{"formula": "Li₂PaSe₃", "sg": "Immm, No. 71", "xc": "r2SCAN", "me* [m₀]": 3.40}
{"formula": "BaMg6In6", "sg": "Immm", "xc": "r2SCAN", "shortest In–In distance [angstrom]": 2.94, "nearest-neighbour Mg–In distance [angstrom]": 3.01, "shortest Mg–Mg distance [angstrom]": 3.05, "nearest-neighbour Ba–In distance [angstrom]": 3.51}
{"formula": "Ta4VTe4", "sg": "Pbam", "xc": "r2SCAN+rVV10", "unsigned on-site spin magnetic moment (V, w/ SOC) [μ_B]": 0.24, "total spin magnetic moment with spin-orbit coupling [μB per formula unit]": 0.36}
{"formula": "LaSc₂Pt₄Al", "sg": "R3̄m, No. 166", "xc": "r2SCAN", "DOS at EF with SOC [per eV per atom]": 0.49, "SOC-corrected cohesive energy [eV per atom]": 5.71}
{"formula": "Li₄CoHfO₆", "sg": "C2, No. 5", "xc": "r2SCAN+U", "net magnetic moment μ [μB per atom]": 0.0}
{"formula": "Ca₄Ag₃Bi₈", "sg": "P4̄m2, No. 115", "xc": "r2SCAN+rVV10", "small-sphere absorption in water over the 400–700 nm range [μm²/μm³]": 27, "small-sphere absorption in water over the 700–1350 nm range [μm²/μm³]": 3.6}
{"formula": "Ba₈As₅I", "sg": "I4̄, No. 82", "xc": "r2SCAN+rVV10", "number of 5p electrons per iodine atom in filled states": 5.7, "centre of gravity of the occupied I 5p states with respect to the top of the valence band [eV]": -4.38}
{"formula": "Ti₃V₅O₁₆", "sg": "Cm, No. 8", "xc": "r2SCAN+U", "saturation magnetisation μ_0M_s [T]": 0.22}